Crystal	Symmetry	Theory	Cell volume per atom [Å^3/atom]
CsPd3Bi3	P63/m	r2SCAN+rVV10	30.0
NaZr2Te3	R3m	r2SCAN meta-GGA	26.5